| Formula | Symmetry | Functional | Net moment [μB per atom] |
|---|---|---|---|
| Cu3KS2 | No. 164 | r²SCAN | 0.00 |
| Al2Rh | No. 225 | r²SCAN | 0.00 |
| Hf11Nb5N16 | P-6m2 | r²SCAN | 0.00 |
| Ga2SbAs | I-42d | r2SCAN+rVV10 | 0.00 |